## low-cristobalite SiO2(101) (NH2 coverage: 4.9 nm⁻²), band of the Si-N stretch of NH2 bonded to Hf and Si (2 modes per cell) at the reacting site after the step N-H* + HfCl4 → N-HfCl3* + HCl, slab model with a cell area of 1.6 nm²
HSE06-D3(BJ) results
remark: one of several forms of this termination; the product may have lower forms
average length of the stretching bonds: 1.740 angstrom

## zirconium disilicide (ZrSi2) in Cmcm, No. 63, Mn_Zr
optB86b-vdW on r2SCAN geometries results
remark: not checked against measurements
defect formation energy of dissolved Mn, chemical potentials fixed by bulk Mn and bulk Zr: 2.90 eV

## hydrogen interstitial (H_i) in the vicinity of the Al2O3–4H-SiC(0001) interface, 2.5 Å into the 4H-SiC from interface 2, the C face, (000-1), of 4H-SiC against Al2O3, bonded to 1 C + 1 Si at charge +1, bonded to 1 C at charge -1
TASK results
remark: one site in one model; a metastable level in HSE06; the same calculation in HSE06 missed its lab check
+1/0 trap level above the valence band edge of 4H-SiC: 1.74 eV
0/-1 trap level above the valence band edge of 4H-SiC: 1.66 eV

## 4H-SiC in P63mc, B on C's site next to vanadium (V, which isn't a vacancy) on Si's site, 4H polytype, charge 0, on the C site with 4 Si at 1.89 Å and the Si site with 4 C at 1.88 to 1.89 Å, atom: C with 3 Si at 1.88 to 1.89 Å and 1 V at 1.94 Å, 1.9 Å from the defect
r2SCAN ΔSCF results
remark: such values missed their lab check
C 1s binding energy shift with respect to the corresponding site in the pristine bulk: -0.20 eV
C 1s XPS chemical shift vs. the mean of all carbon sites in the defect-free crystal: -0.23 eV
C 1s initial-state CLS vs. the equivalent site in defect-free bulk: 0.05 eV
final-state term of the C 1s CLS (referenced to the equivalent site in the defect-free bulk): -0.25 eV

## HCOOH(a) → HCOO(a) + H(a) on Ru(0001) precovered with 1.3 2,4-dimethylpentadienyl/nm², 1.59 nm² cell, dmpd: 2,4-dimethylpentadienyl
optB88-vdW//rev-vdW-DF2 results
remark: the same calculation in rev-vdW-DF2 missed its lab check on clean surfaces' barriers
activation barrier relative to the adsorbed reactant: 0.20 eV
reverse activation barrier from the separately adsorbed products: 1.28 eV

## monoclinic hafnia in P21/c, No. 14, P_O, 3-fold O site, q = +1, relaxed to an off-site P_i–V_O-like geometry, no phonon–carrier scattering, defect density 1e20 cm⁻³
PBEsol (partly with r2SCAN force constants) + T-matrix and Boltzmann transport results
remark: the same calculation in r2SCAN missed its lab check on dopants that give free carriers; the host's anharmonic force constants fit less well than usual
avg. phonon-defect scattering rate (ΔM only, f = 1.5 THz): 0.0098 ns⁻¹
avg. phonon-defect scattering rate (ΔM only, f = 2 THz): 0.031 ns⁻¹
avg. phonon-defect scattering rate (ΔM only, f = 3 THz): 0.27 ns⁻¹
avg. phonon-defect scattering rate (ΔM only, f = 4 THz): 2.7 ns⁻¹
avg. phonon-defect scattering rate (ΔM only, f = 6 THz): 15 ns⁻¹
avg. phonon-defect scattering rate (ΔM only, f = 8 THz): 28 ns⁻¹

## a-HfO2/a-In3GaZn2O8 stack, O vacancy with added NH (charge +6; 0.7 Å into the amorphous In3GaZn2O8 from the interface; nearest its centre are H at 1.2 Å, N at 1.2 Å and O at 1.3 Å) in a stack
PBEsol on HSE06 geometries results
remark: atoms' shifts narrowly missed their lab check; one small model of the interface; includes a wider rearrangement of the stack; atoms move off their sites; the passivant doesn't stay bonded at the defect; a lower structure may be missing
change in initial-state O 1s binding energy caused by the defect at one atom 2.9 Å from its centre: 1.48 eV
change in initial-state Zn 2p binding energy caused by the defect at one atom 3.0 Å from its centre: 1.30 eV
change in initial-state O 1s binding energy caused by the defect at one atom 3.0 Å from its centre: 1.45 eV
change in initial-state In 3d binding energy caused by the defect at one atom 3.2 Å from its centre: 1.39 eV
change in initial-state O 1s binding energy caused by the defect at one atom 3.2 Å from its centre: 1.12 eV
change in initial-state Hf 4f binding energy caused by the defect at one atom 3.3 Å from its centre: 0.91 eV

## gallium zinc oxide (amorphous, 1 Ga per 2 Zn), pristine, quenched model 6
HSE06 ΔSCF on r2SCAN geometries results
remark: such values missed their lab check; a learned potential made the glass
shift in the mean binding-energy separation (O 1s minus Ga 2p) with respect to crystalline β-Ga2O3: -0.18 eV
shift in the average binding-energy separation (O 1s minus Zn 2p) with respect to crystalline ZnO: -0.19 eV

## Ge(110), with one H on each top Ge atom, after adsorbing 2.2 HCl per nm², 1.36 nm² cell
r2SCAN+rVV10 results
remark: a rebuilt layer, which a real surface needn't reach
N_broken (back bonds, per cell): 3

## initially bare Ag(100), after adsorbing 24.1 O per nm², 1.33 nm² cell
r2SCAN+rVV10 results
remark: a rebuilt layer, which a real surface needn't reach; the slab may be too thin
initial mean Bader charge on lifted surface Ag with 2 bonds to added O: 0.00 e
mean Bader charge after the modification, lifted surface Ag bonded to 2 O of the added atoms: 0.51 e
mean interatomic distance r(Ag–Ag) in the intact back bonds before the surface is modified, for a lifted surface Ag that goes on to bind 2 added O: 2.879 angstrom
mean interatomic distance r(Ag–Ag) in the intact back bonds once the surface is modified, for a lifted surface Ag with 2 added O attached: 3.088 angstrom

## bixbyite-phase In2O3(111) after hydroxylation, with 3.4 OH/nm² in bridging positions, Si atom (in Cl5Si2; bonded to 3 Cl and Si) of the adsorbed product of the step O-H* + Si2Cl6 → O-Si(SiCl3)Cl2* + HCl (SiCl3 = trichlorosilyl), at a coverage of 0.56/nm²
PBEsol ΔSCF on r2SCAN+rVV10 geometries results
remark: not checked against measurements; the product may have lower forms
Si 2p3/2 binding energy shift relative to Si bonded to 3 Cl and Si in gas-phase Si2Cl6: -2.31 eV

## reaction Ru(tmm)(CO)3* → Ru(CH2C(CH)CH2)(CO)3* + H* on Al-terminated RuAl(100) precovered with 3.1 CH3CH(CH2)CH3 per nm², 1.61 nm² cell, tmm: trimethylenemethane
r2SCAN+rVV10//rev-vdW-DF2 results
remark: the same calculation in rev-vdW-DF2 missed its lab check on clean surfaces' barriers
activation barrier relative to the adsorbed reactant: 1.56 eV
transition-state energy relative to the gas-phase reactant: 0.48 eV
coverage-induced shift of the transition-state energy from its clean-surface value, both relative to the gas phase: 0.68 eV

## bixbyite yttria, (F_O + Zr_Y) complex, charge +1, spin 1/2, on the Y site with 6 O at a mean 2.28 Å, about C1 symmetry, nucleus: O with 4 Y at 2.24 to 2.31 Å, 4.19 Å from the atom with the most spin
HSE06 results
smallest-magnitude principal value of the ¹⁷O hyperfine tensor: -5.96 MHz
intermediate-magnitude principal value of the ¹⁷O hyperfine tensor: -6.08 MHz
¹⁷O principal hyperfine coupling constant (largest in magnitude): -14.5 MHz
core spin-polarisation contribution to A_iso(¹⁷O): 1.95 MHz

## single substitutional Rh impurity in the surface plane of Mo(111)
rev-vdW-DF2 results
signed vertical distance of Rh above the clean slab's top atoms: 0.00 angstrom
shift of Rh from its lattice site: 0.00 angstrom
d_min(Rh–Mo): 2.48 angstrom
Bader effective charge of Rh: -0.72 e
max. host atom displacement: 0.03 angstrom

## bare monoclinic ZrO2(-111), C atom (in C3H5O2; bonded to 2 O and C) of reacted EtCOOH (split into C3H5O2 (on Zr) and H (on O)), coverage 0.75 per nm²
r2SCAN ΔSCF on r2SCAN+rVV10 geometries results
remark: not checked against measurements; other products may be lower; less sure, as electrons probably drifted into a level that the hole pulls down
ΔEB(C 1s) vs. CH3CH2COOH(g) (C atom bonded to 2 O atoms and to C): -1.32 eV
final-state (screening) part of the C 1s shift (relative to C bonded to 2 O and C in gaseous EtCOOH): -1.94 eV

## aqueous Sc-N scission with HF as the etching species (Sc(OH)F(H2O)-NHSc(OH)2(H2O) cluster for ScN), 3 extra explicit H2O, [etchant] = 1 M, incoming ligand coordinates to the metal first
ωB97M-V/SMD//B3LYP-D4 results
remark: this method missed its lab check; the change with temperature is unreliable; the metal has fewer neighbors than in many solids, so may react far more easily than its film; the metal may hold too few waters; ωB97M-V's barriers on metals are below measured ones; forms with a further bridge, which can be much lower, were left out
ΔG‡ at 80 °C (maximum rise in G from the reactants or any prior minimum): 41.6 kJ/mol
lg(k/s⁻¹) per bond from Eyring theory at 80 °C and c(etchant) = 1 mol/L: 6.7